Simulation summary

HfRuRhZn (Pmmm, orthorhombic) by r2SCAN meta-GGA => closest Hf–Ru contact distance 2.70 Å, closest Rh–Zn contact distance 2.70 Å
TiRhPt3 (C2/m) by r2SCAN meta-GGA => absorptive part of the interband relative permittivity at 0.5 eV 116, absorptive part of the interband relative permittivity at 0.75 eV 78, absorptive part of the interband relative permittivity at 1 eV 53, absorptive part of the interband relative permittivity at 1.25 eV 40, absorptive part of the interband relative permittivity at 1.5 eV 42, absorptive part of the interband relative permittivity at 2 eV 37
Nb2Fe3Al (P63/mmc) by r2SCAN meta-GGA => principal EFG component Vzz at the Al site -1.46 ×10²¹ V/m², electric field gradient asymmetry η at the aluminum nucleus 0.00, modulus of the aluminum nuclear quadrupole coupling e²Qq/h 5.17 MHz, highest Al NQR frequency 1.55 MHz
Ag5HgCl12 (P-1, triclinic) by HSE06 hybrid DFT => calculated bandgap 1.45 eV
Mg2Rh3Ge (P-3m1) by r2SCAN meta-GGA => Rh 4d PDOS at EF (states/eV/Rh atom) 0.32, Ge 4s PDOS at EF (states/eV/Ge atom) 0.033, Ge 4p PDOS at EF (states/eV/Ge atom) 0.12
C16H14N2O4Pb (C2/c, monoclinic) by r²SCAN+rVV10 => number of electrons in occupied 2p states per N atom 3.5, nitrogen 2p band centre (filled states only, valence band top at zero) -4.81 eV, number of electrons in occupied 1s states per H atom 0.7, hydrogen 1s band centre (filled states only, valence band top at zero) -5.80 eV, number of electrons in occupied 6s states per Pb atom 1.9, lead 6s band centre (filled states only, valence band top at zero) -5.17 eV
ordered CaGa1.5Al2.5 (Ibam, orthorhombic) by r2SCAN meta-GGA => principal EFG component Vzz at the Ca site 0.76 ×10²¹ V/m², electric field gradient asymmetry η at the calcium nucleus 0.03, modulus of the calcium nuclear quadrupole coupling e²Qq/h 0.746 MHz, highest Ca NQR frequency 0.160 MHz
HfTiC (C2/m, monoclinic) by r2SCAN meta-GGA => total DOS at the Fermi energy calculated with SOC 0.56 per eV per atom, spin-orbit-corrected cohesive energy E_coh 6.79 eV atom⁻¹
NaCu2NbS4 (Ama2, orthorhombic) by r2SCAN meta-GGA => effective electron mass in the a direction 0.94 m_0, electron effective mass along c 2.0 m_0, me* along b 48 m_0
Sc5Rh6Ga (Immm) by r2SCAN meta-GGA => mean net atomic charge of Sc from Bader analysis 1.57 e, mean net atomic charge of Rh from Bader analysis -1.35 e, mean net atomic charge of Ga from Bader analysis 0.27 e
Pd3Au2Ga8 (Cmmm, orthorhombic) by r2SCAN meta-GGA => resistivity–mean free path product along the worst axis 16.5 ×10⁻¹⁶ Ω m²
Hf2TiAl (Pmma, orthorhombic) by r2SCAN meta-GGA => DOS at EF 0.55 per eV per atom
LaIrAuGe2 (P4/nmm) by r2SCAN meta-GGA => L* (CIELAB colour) 73, CIE 1976 a* coordinate 4, b* value 5, C* 6
TiMoS3 (P21/m, monoclinic) by r2SCAN meta-GGA => ⟨V_Bader⟩(Ti) 9.2 Å^3, ⟨V_Bader⟩(Mo) 12.9 Å^3, ⟨V_Bader⟩(S) 20.9 Å^3
LaNi9Si2 (I41/amd, tetragonal) by r2SCAN meta-GGA => unscreened plasma energy of the conduction electrons 2.79 eV, lowest principal unscreened plasma frequency 2.18 eV, first (lowest) plasmon energy 14.94 eV, −ε1/ε2 at 633 nm 0.44, solar energy absorption of an opaque layer 34 %, visible light transmittance of a 10 nm film 21 %
LiAuIn2Te4 (I-42m, tetragonal) by r²SCAN+rVV10 => volume 32.4 Å3/atom
Ce3TaO6Br3 (P63/m) by r²SCAN+U => principal EFG component Vzz at the Ta site -44.6 ×10²¹ V/m², electric field gradient asymmetry η at the tantalum nucleus 0.00, modulus of the tantalum nuclear quadrupole coupling e²Qq/h 3422 MHz, highest Ta NQR frequency 733 MHz, principal EFG component Vzz at the O site -1.31 ×10²¹ V/m², electric field gradient asymmetry η at the oxygen nucleus 0.72
Mg6RhAg (I4/mmm) by r2SCAN meta-GGA => stiffness matrix element C11 111 GPa, stiffness matrix element C12 23.8 GPa, stiffness matrix element C13 46.1 GPa, stiffness matrix element C33 62.6 GPa, stiffness matrix element C44 56.8 GPa, stiffness matrix element C66 24.1 GPa
PtAu2Al6 (Immm) by r2SCAN meta-GGA => G-modulus 43.1 GPa, modulus of elasticity in tension 116 GPa, Poisson ratio (ν) 0.34, crystallographic density Dx 7.78 g/cm^3, K 124 GPa, universal anisotropy 0.32
HoAl3 (R-3m, rhombohedral) by r2SCAN meta-GGA => volume 18.9 Å3/atom
BaSrB2O5 (P21/c, monoclinic) by r2SCAN meta-GGA => electron effective mass along a direction 13° from [100] 0.47 m_0, me* along b 0.53 m_0, effective mass of electrons at an angle of 13° to the normal of the ab plane 0.55 m_0
Pr3Mn2Sb3O14 (R-3m, rhombohedral) by r²SCAN+U => m*_DOS (electrons) 0.26 m_0, effective density of states in the conduction band at 300 K 3.4e+18 per cm³, CB1–CB2 separation within the CBM spin channel 1.50 eV, spin splitting between the conduction band edges 0.09 eV, hole effective mass mp* 8.1 m_0, hole DOS effective mass 10 m_0
ScTe2 (Cmcm) by r²SCAN+rVV10 => absorptive part of the interband relative permittivity at 3 eV 10, absorptive part of the interband relative permittivity at 5 eV 6.4
TiRuP (P-62m, hexagonal) by r2SCAN meta-GGA => number of electrons in occupied 3d states per Ti atom 2.9, DOS-weighted average of E − EF over occupied Ti 3d states -2.49 eV, number of electrons in occupied 4d states per Ru atom 7.3, DOS-weighted average of E − EF over occupied Ru 4d states -3.16 eV, number of electrons in occupied 3p states per P atom 3.6, DOS-weighted average of E − EF over occupied P 3p states -5.24 eV